Crystal	Symmetry	Method	Remark	Formation energy [eV atom⁻¹]
ordered BaAg3Al0.5Ga1.5	P-6m2, hexagonal	DFT (r2SCAN)	-	-0.2
Al2MgB6	P6/mmm, hexagonal	PET-OMat-S (machine-learned potential)	-	-0.1
CoRuSc2	P4/mmm, tetragonal	DFT (r2SCAN)	-	-0.4
LuOH	R-3m, rhombohedral	DFT (r2SCAN)	-	-2.5
ordered IrSbTe0.25Se0.75	R3, rhombohedral	DFT (PBEsol)	-	-0.4
ZnPb3S2Se2	Pmm2	SCAN	doubtful: it includes the strain energy of another functional's geometry	-0.5
Nb2Ta3VC6	P3m1, trigonal	AM05	-	-0.6
AuNiPdTi	I-4m2, tetragonal	DFT (LDA)	doubtful: it includes the strain energy of another functional's geometry	-0.5
KNaAu2S2	Amm2	MACE-MPA-0+D3(BJ) (machine-learned potential)	-	-0.7
Bi2Ca2Ba	P-3m1, trigonal	hybrid DFT (HSE06)	-	-1.1
AlCdGeN3	P21, monoclinic	hybrid DFT (HSE06)	-	-0.5
OsOCl2	Immm, orthorhombic	r2SCAN+D3(BJ)	-	-0.9